formula & case & theory & remark & d$_{avg}$ of the bonds involved in the stretching mode [angstrom] \\
\hline
α-cristobalite SiO2(101) with 4.9 single silanols per nm² & band of the symmetric C-H stretch of CH3 bonded to O (one mode per cell) at the reacting site after the step O-H* + Hf(MeCp)2Me(OMe) → O-Hf(MeCp)2(OMe)* + CH4, 1.6 nm² cell & rev-vdW-DF2 & the product may have lower forms & 1.105 \\
clean p(2×2)-reconstructed Si(100) surface with asymmetric dimers & band of the Si-N stretch of N bonded to two C and Si (mixed with the motion of the slab's own bonds; one mode per cell) at the reacting site after the step Hf(NEtMe)4 → Hf(NEtMe)3* + NEtMe*, 1.2 nm² cell & rev-vdW-DF2 & the product may have lower forms & 1.757 \\